First-principles data

Formula; Symmetry; Case; Method; Remark; Result
hexagonal MgSc₂N; P6₃/mmc; +3% isotropic strain within the (0001) plane; vdW-DF; -; DOS within ~0.2 eV of EF 1.049 states/eV per atom
Zr2AgAuCd4; Amm2; on the lattice of Zr2AgAuZn4; PBEsol; -; DOS within ~0.2 eV of EF 0.470 states/eV per atom
tetragonal LaNd₂SnO; P4/mmm; -1% isotropic strain within the (001) plane; HSE06; doubtful; "DOS within ~0.2 eV of EF 0.661 states/eV per atom; ΔE vs. the undeformed cell 0.486 meV per atom"
tetragonal Ni₂CuAl; P4/mmm; -; HSE06; -; "DOS within ~0.2 eV of EF 0.165 states/eV per atom; mean Fermi speed 7.375 10⁵ m/s"
orthorhombic Zr₅Co; Cmmm; -; LDA; -; DOS within ~0.2 eV of EF 1.354 states/eV per atom
orthorhombic LaPtGaSi; Cmcm; -; PBEsol; -; "DOS within ~0.2 eV of EF 0.446 states/eV per atom; GH 56.08 GPa; Hill-averaged Young's modulus 144.1 GPa; Poisson's ratio from the Hill-averaged bulk and shear moduli 0.284; longitudinal sound speed in the polycrystalline material 4.565 km/s; polycrystalline transverse sound velocity 2.506 km/s"
K2IrBr6; Fm-3m; -; HSE06; -; DOS within ~0.2 eV of EF 0.824 states/eV per atom
CsTaBr3; P63/mmc; -; PBEsol; doubtful: the k-mesh, or the interpolation on it, may be too coarse; DOS within ~0.2 eV of EF 0.339 states/eV per atom
CrMnSe4; C2/m; -; PBEsol; -; "DOS within ~0.2 eV of EF 0.360 states/eV per atom; spin polarization P close to the Fermi level 59.41 %; highest spin magnetic moment among all atomic sites 3.321 Bohr magnetons"
tetragonal TaAl₈; I4/mmm; -; TASK; -; DOS within ~0.2 eV of EF 0.493 states/eV per atom
trigonal RuMo₄Ni; P3m1; at 2.5 GPa; PBEsol; -; DOS within ~0.2 eV of EF 0.951 states/eV per atom
rhombohedral InBAs₂; R3m; -; PBEsol; -; DOS within ~0.2 eV of EF 0.137 states/eV per atom
monoclinic Hg₂PbBi₅; Cm; +0.8% isotropic strain within the (010) plane; WC; -; DOS within ~0.2 eV of EF 0.475 states/eV per atom
orthorhombic BaAgAlGa₂; Imm2; lattice fixed to that of BaAgInGa₂; r2SCAN; -; DOS within ~0.2 eV of EF 0.405 states/eV per atom
orthorhombic TaHf₂Cr₄Mo; Pmmm; -; HSE06; -; DOS within ~0.2 eV of EF 0.769 states/eV per atom
tetragonal Ni₅Cu₂Sn; I4/mmm; -; r2SCAN; -; DOS within ~0.2 eV of EF 0.898 states/eV per atom
trigonal Au₄Ga₃Bi₃; P3m1; +0.5% isotropic strain within the (0001) plane; r2SCAN; -; "DOS within ~0.2 eV of EF 0.382 states/eV per atom; ΔE vs. the undeformed cell 0.368 meV per atom; average in-plane stress (tensile positive) 0.454 GPa"
rhombohedral CoCuSn₆; R3̄; -; optPBE-vdW; -; DOS within ~0.2 eV of EF 0.627 states/eV per atom
hexagonal Ni₂AuCuIn₂; P6̄m2; -; r2SCAN+rVV10; -; DOS within ~0.2 eV of EF 0.485 states/eV per atom
trigonal MnIr₃Al₂; P3̄m1; at 5 GPa; PBEsol+SOC; -; "DOS within ~0.2 eV of EF 0.362 states/eV per atom; highest spin magnetic moment among all atomic sites 3.339 Bohr magnetons; maximum absolute local orbital moment 0.076 Bohr magnetons"
orthorhombic Ti₂VSi₃; Amm2; -1% isotropic strain within the (010) plane; PBEsol; -; "DOS within ~0.2 eV of EF 0.667 states/eV per atom; ΔE vs. the undeformed cell 1.947 meV per atom; average in-plane stress (tensile positive) -2.274 GPa"
orthorhombic Co₂AgRu₄; Imm2; -; LDA; -; "DOS within ~0.2 eV of EF 1.218 states/eV per atom; spin polarization P close to the Fermi level -15.13 %; highest spin magnetic moment among all atomic sites 1.050 Bohr magnetons"
orthorhombic Mn₃Al₂Ge; Cmmm; -; rVV10; -; "DOS within ~0.2 eV of EF 0.560 states/eV per atom; spin polarization P close to the Fermi level -39.76 %; highest spin magnetic moment among all atomic sites 2.235 Bohr magnetons; magnetocrystalline anisotropy energy (MAE, easy axis positive) -0.096 meV per atom; uniaxial magnetocrystalline anisotropy constant Ku (positive for easy axis) -1.159 MJ/m³; orbital part of the moment on the most strongly magnetic element 0.022 Bohr magnetons"
tetragonal RaCr₂Bi₂; I4/mmm; -; EV93; -; "DOS within ~0.2 eV of EF 0.571 states/eV per atom; highest spin magnetic moment among all atomic sites 3.565 Bohr magnetons"